Calculated properties

TiSi3O8 (space group R-3m), R3m order with 12% unlike pairs by SevenNet-0+D3(BJ) (machine-learned potential) → energy difference ΔE with respect to the R3m arrangement having 50% dissimilar-atom pairs 22.62 meV atom⁻¹
RuPtGeSi (space group P21) by PET-OMat-S (machine-learned potential) → G_VRH 41.53 GPa, Hill Young's modulus EH 109.9 GPa, Hill-averaged Poisson ratio 0.324, polycrystalline longitudinal elastic wave velocity vl 3.852 km/s, polycrystalline shear wave velocity 1.968 km/s, elastic Debye temperature θD 264.0 K
TiNbSi4 (space group Pmma), -3% biaxial strain in the (001) plane by r2SCAN → longest center-to-vertex distance in the Si coordination polyhedron 3.155 Å, lattice strain perpendicular to the (001) planes 2.299 %
Sr2HfSnO6 (space group P4/mbm) by r²SCAN+rVV10 (remark: doubtful) → direction-averaged hole mass mh (harmonic mean) 2.232 m0
YSc3InN5 (space group Cm) by PET-OMAD-S (machine-learned potential) (remark: without LO-TO splitting) → highest phonon wavenumber at q = 0 (without LO–TO splitting) 614 cm-1
ScInO3 (space group R32), -4.5% biaxial strain in the (0001) plane, other dimensions held by PBE → strain energy per atom 74.71 meV atom⁻¹, half-trace of the in-plane stress tensor (compression negative) -23.09 GPa
Ga5AlN6 (space group P31m), +4.5% biaxial strain in the (0001) plane, other dimensions held by PBEsol → strain energy per atom 60.27 meV atom⁻¹, half-trace of the in-plane stress tensor (compression negative) 17.45 GPa
perovskite potassium zinc trifluoride, -2.25% uniaxial strain along [001] by PBE (remark: doubtful) → direction-averaged hole mass mh (harmonic mean) 1.133 m0
TlAlCl4 (space group I4/mcm) by PET-MAD-S 1.6 (machine-learned potential) → ΔHf -1.51 eV per atom
CuZnSe2 (space group R3m) by r2SCAN → cell volume per atom 21.4 Å³ per atom
La2AlTaO7 (space group Cmmm) by r2SCAN (remark: doubtful: it includes the strain energy of another functional's geometry) → ΔHf -3.03 eV per atom
ReCrO4 (space group Immm) by PBE → magnetization M 0.01 μB per atom
molybdenum(IV) telluride, two-dimensional crystal, +2% biaxial strain in its plane by LDA → average nearest-neighbor distance ⟨dNN⟩ 2.694 Å, height difference Δz between the highest and lowest atoms 3.531 Å, shortest Te nearest-neighbour distance 2.694 Å, longest center-to-vertex distance in the Te coordination polyhedron 2.694 Å
GaAl2PAs2 (space group P3m1), -0.75% uniaxial strain along [0001] by LDA → direction-averaged hole mass mh (harmonic mean) 0.168 m0
BrF3 (space group Cmc21), +0.5% biaxial strain in the (001) plane by vdW-DF-C09 (remark: doubtful: it relaxed to a cell whose proportions differ from the given one's by over 8%) → direction-averaged hole mass mh (harmonic mean) 1.626 m0, strain energy per atom 0.063 meV atom⁻¹, half-trace of the in-plane stress tensor (compression negative) 0.125 GPa
ScCu2GaO4 (space group P-3m1), +1.5% biaxial strain in the (0001) plane by PBE → cell volume per atom 12.5 Å³ per atom